Simulation summary

Ca2Mn2VO8 (C2, #5) by DFT (PBEsol) -> longitudinal speed of sound in a polycrystal 7.192 km/s, transverse speed of sound in a polycrystal 3.744 km/s, elastic Debye temperature 553.2 K
Ga6AlAs6Sb (R3m), neutral As vacancy (site 5 of 6), 42-atom cell by r2SCAN meta-GGA -> mean outward shift of the defect site's first shell of neighbours -0.229 Å, largest shift of a host atom 0.580 Å
CuAgSb2S4 (Pmn2_1, #31) by HSE06 hybrid DFT -> electron effective mass 0.37 m_e
Mg3Sc4Al(110) surface (P4/mmm, #123), film 9.9 angstroms in thickness by r2SCAN meta-GGA -> mean distance to the nearest neighbour 3.016 Å, distance between the film's outermost nuclei 7.767 Å, shortest distance between two atoms 2.912 Å